Within PBEsol, trigonal Al4Ga2P5As [P3m1] is found to have a static relative permittivity of 11.
Ba2PtPdPb4 [Amm2] was studied in PBEsol, where its formation energy per atom equals -0.6 eV/atom.
cubic Ni5U [F-43m] (biaxial ε∥ = +3%, (001) plane) was studied in r2SCAN, where its lowest zone-centre optic mode frequency (negative when imaginary) equals 81.29 cm^-1.
triclinic AuKS2O8 [P-1] was studied in LDA (remark: doubtful: it includes the strain energy of another functional's geometry), where its formation energy per atom equals -1.5 eV/atom.
rhombohedral FeSrSb2O6 [R3] was studied in PBEsol, where its GH equals 23.26 GPa, its E_VRH equals 61.95 GPa, its C11 equals 136.0 GPa, its C12 equals 96.95 GPa, its C13 equals 41.52 GPa and its C33 equals 47.76 GPa.
Within HISS, monoclinic Cu9Ag2ZnNi3 [Cm] is found to have a calculated bandgap of 0.0 eV.
hexagonal LiSrP [P63/mmc] was studied in PBEsol, where its C33 equals 73.45 GPa, its C44 equals 40.71 GPa, its Poisson's ratio (Voigt–Reuss–Hill average) equals 0.178, its polycrystalline P-wave velocity equals 5.580 km/s, its transverse sound velocity vt of the polycrystalline aggregate equals 3.492 km/s and its Debye temperature (elastic) equals 411.3 K.
Within PBEsol, orthorhombic HfSi3C4 [Amm2] (Amm2 ordering) is found to have a cell volume per atom of 12 Å^3/atom.
cubic SnSe [Pm-3m] (cell parameters taken from SnTe) was studied in r2SCAN, where its near-Fermi-level density of states (DOS, window half-width ≈ 0.2 eV) equals 0.404 states/eV per atom and its average Fermi velocity equals 4.695 10⁵ m/s.
FePdCu2 [I-4m2] (spins up-up-down) was studied in PBEsol, where its calculated bandgap equals 0.0 eV.
Within HSE06, rhombohedral PbRbCl3 [R-3] is found to have a cell parameter a of 7.759 angstrom, a unit-cell parameter c of 21.42 angstrom, a density ρ of 3.561 g/cm3 and a ⟨dNN⟩ of 2.926 angstrom.
Within HSE06@PBE, monoclinic H6InGaN2F6 [Cm] (biaxial ε∥ = -2%, (001) plane) is found to have a calculated direct gap Eg,dir of 6.807 eV.